Simulation summary

## Sr2HfSnO6 in No. 123, under an applied pressure of 4 GPa
HSE06@PBE results
theoretical smallest direct gap: 5.138 eV

## Zr3Si3N8 in No. 44, keeping the Ge3Si3N8 lattice
DFT (PBE) results
mean nearest-neighbour (NN) spacing: 1.797 Å
d_avg (Zr site to first-shell neighbours): 2.029 Å

## bismuth monophosphide in No. 187
MACE-MPA-0 (machine-learned potential) results
cell volume per atom: 25.2 Å3/atom

## GeSSe, two-dimensional (2D) nanosheet
r2SCAN meta-GGA results
remark: doubtful
ionization potential: 6.34 eV

## AlCNi3 in No. 221, under biaxial strain of -2.25% in the (001) plane
DFT (PBEsol) results
theoretical bandgap energy: 0.00 eV

## Ge3Si7 in No. 8, +2.4% axial strain along [100] at fixed cross-section
PET-OMAD-S (machine-learned potential) results
energy relative to the unstrained structure: 5.550 meV per atom
applied uniaxial stress (σ > 0 for tension): 3.503 GPa

## InGa2AlO6 in No. 146, R3-ordered, unlike-pair fraction 100%
DFT (PBE) results
remark: doubtful: it includes the strain energy of another functional's geometry
energy relative to the R3 ordering with 54% unlike pairs: 6.412 meV per atom

## Cd2SeTe in R3m, on the lattice of Hg2SeTe
Stillinger-Weber (force field) results
remark: without LO-TO splitting
ω_max(Γ): 241 cm⁻¹